First-principles data

| Formula | Space group | Functional | Formation energy [eV per atom] |
|---|---|---|---|
| Ge$_6$Pb$_2$O | P$\bar{3}$m1, trigonal | PBEsol | 0.1 |